DFT results

4H-SiC (P63mc), substitutional O impurity at the C site (O_C), polytype: 4H, site: C (hexagonal), charge: +2 e by HSE06 (partly with r2SCAN force constants) + T-matrix (remark: not checked against measurements; the defect's scattering is probably a little low; a weak resonance can come from the cell's size) => resonant frequency of phonon–defect scattering 5.7 THz
cubic C (Fd-3m), N in an interstitial position (N_i), in the q = -1 charge state by PBEsol (partly with r2SCAN force constants) + T-matrix (remark: not checked against measurements; from a small supercell, whose images affect the defect strongly) => resonant frequency of phonon–defect scattering 9.6 THz